First-principles data

When Ca₂PdIrIn [Pmmm, No. 47] (1 + 1 superlattice) is calculated with DFT (r2SCAN), the average distance between Pd and its 3 nearest neighbours is 2.707 Å.